Formula, Space group, Theory, Remark, Result
(012)-oriented AlTi₄ surface, No. 74, PBEsol, -, work function Φ 3.9 eV
(10-1)-oriented Ge₂Se₆Si surface, No. 15, band alignment in G0W0 (on r²SCAN's bands), about 0.4 eV more on a face of like energy, G0W0 conduction band offset at the most stable surface relative to rutile TiO₂ 0.22 eV